Calculated properties

RbF2 (I4/mmm) by DFT (r2SCAN) → principal component of the electric field gradient at the rubidium site 0.75 ×10²¹ V/m², EFG asymmetry parameter η at the Rb site 0.00, absolute value of the nuclear quadrupole coupling constant of rubidium 2.41 MHz, highest ν_NQR(Rb) 1.21 MHz, principal component of the electric field gradient at the fluorine site 25.4 ×10²¹ V/m², EFG asymmetry parameter η at the F site 0.00
tetragonal Zr5Co4Ru (P4/mmm) by DFT (r2SCAN) → principal component of the electric field gradient at the ruthenium site 0.54 ×10²¹ V/m², EFG asymmetry parameter η at the Ru site 0.00, absolute value of the nuclear quadrupole coupling constant of ruthenium 5.95 MHz, highest ν_NQR(Ru) 1.79 MHz
monoclinic K2Co(C2O4)2·6H2O (P2_1/c) by r²SCAN+U+rVV10 → principal component of the electric field gradient at the potassium site 1.98 ×10²¹ V/m², EFG asymmetry parameter η at the K site 0.39, absolute value of the nuclear quadrupole coupling constant of potassium 2.88 MHz, highest ν_NQR(K) 1.48 MHz, principal component of the electric field gradient at the cobalt site -11.1 ×10²¹ V/m², EFG asymmetry parameter η at the Co site 0.62
monoclinic Ti6C5F (C2/m) by DFT (r2SCAN) → principal component of the electric field gradient at the fluorine site -0.79 ×10²¹ V/m², EFG asymmetry parameter η at the F site 0.33
tetragonal HfTi2PtN (P4/mmm) by DFT (r2SCAN) → principal component of the electric field gradient at the hafnium site -22.1 ×10²¹ V/m², EFG asymmetry parameter η at the Hf site 0.00, absolute value of the nuclear quadrupole coupling constant of hafnium 1804 MHz, highest ν_NQR(Hf) 387 MHz, principal component of the electric field gradient at the titanium site -8.55 ×10²¹ V/m², EFG asymmetry parameter η at the Ti site 0.02
tetragonal Sc2MgAu (P4/mmm) by DFT (r2SCAN) → principal component of the electric field gradient at the scandium site 0.78 ×10²¹ V/m², EFG asymmetry parameter η at the Sc site 0.00, absolute value of the nuclear quadrupole coupling constant of scandium 4.17 MHz, highest ν_NQR(Sc) 0.894 MHz, principal component of the electric field gradient at the magnesium site 1.07 ×10²¹ V/m², EFG asymmetry parameter η at the Mg site 0.00
orthorhombic EuAg2SnSe4 (I222) by r²SCAN+rVV10 → principal component of the electric field gradient at the tin site 1.30 ×10²¹ V/m², EFG asymmetry parameter η at the Sn site 0.45, principal component of the electric field gradient at the selenium site 25.6 ×10²¹ V/m², EFG asymmetry parameter η at the Se site 0.62
Nb4InSiC2 (P-6m2) by DFT (r2SCAN) → principal component of the electric field gradient at the carbon site -0.01 ×10²¹ V/m²
La2Y3Ag3 (Immm) by DFT (r2SCAN) → principal component of the electric field gradient at the lanthanum site 17.3 ×10²¹ V/m², EFG asymmetry parameter η at the La site 0.97, absolute value of the nuclear quadrupole coupling constant of lanthanum 86.2 MHz, highest ν_NQR(La) 16.6 MHz
monoclinic Sr2MgReO6 (C2/m) by DFT (r2SCAN) → principal component of the electric field gradient at the strontium site -1.25 ×10²¹ V/m², EFG asymmetry parameter η at the Sr site 0.89, absolute value of the nuclear quadrupole coupling constant of strontium 9.23 MHz, highest ν_NQR(Sr) 1.43 MHz, principal component of the electric field gradient at the magnesium site 0.08 ×10²¹ V/m², EFG asymmetry parameter η at the Mg site 0.35
tetragonal CaCu2GaS4 (I-42m) by DFT (r2SCAN) → principal component of the electric field gradient at the calcium site 0.34 ×10²¹ V/m², EFG asymmetry parameter η at the Ca site 0.00, absolute value of the nuclear quadrupole coupling constant of calcium 0.333 MHz, highest ν_NQR(Ca) 0.071 MHz, principal component of the electric field gradient at the copper site 2.15 ×10²¹ V/m², EFG asymmetry parameter η at the Cu site 0.00
tetragonal Hf3Ge (P4_2/n) by DFT (r2SCAN) → principal component of the electric field gradient at the germanium site 2.56 ×10²¹ V/m², EFG asymmetry parameter η at the Ge site 0.58, absolute value of the nuclear quadrupole coupling constant of germanium 12.1 MHz, highest ν_NQR(Ge) 1.97 MHz
AgMn2InTe4 (I-42m) by r²SCAN+rVV10 → principal component of the electric field gradient at the silver site 0.31 ×10²¹ V/m², EFG asymmetry parameter η at the Ag site 0.00, principal component of the electric field gradient at the manganese site 0.70 ×10²¹ V/m², EFG asymmetry parameter η at the Mn site 0.00, absolute value of the nuclear quadrupole coupling constant of manganese 5.56 MHz, highest ν_NQR(Mn) 1.67 MHz
RbGeB3O7 (Pna21) by DFT (r2SCAN) → principal component of the electric field gradient at the rubidium site -3.47 ×10²¹ V/m², EFG asymmetry parameter η at the Rb site 0.75, absolute value of the nuclear quadrupole coupling constant of rubidium 11.2 MHz, highest ν_NQR(Rb) 6.09 MHz, principal component of the electric field gradient at the germanium site -5.42 ×10²¹ V/m², EFG asymmetry parameter η at the Ge site 0.87
orthorhombic Ca2MgPd2 (Immm) by DFT (r2SCAN) → principal component of the electric field gradient at the calcium site -1.84 ×10²¹ V/m², EFG asymmetry parameter η at the Ca site 0.95, absolute value of the nuclear quadrupole coupling constant of calcium 1.82 MHz, highest ν_NQR(Ca) 0.352 MHz, principal component of the electric field gradient at the magnesium site 2.27 ×10²¹ V/m², EFG asymmetry parameter η at the Mg site 0.81
rhombohedral Na3PbIn3I8 (R-3m) by r²SCAN+rVV10 → principal component of the electric field gradient at the indium site -1.28 ×10²¹ V/m², EFG asymmetry parameter η at the In site 0.16, absolute value of the nuclear quadrupole coupling constant of indium 23.9 MHz, highest ν_NQR(In) 3.98 MHz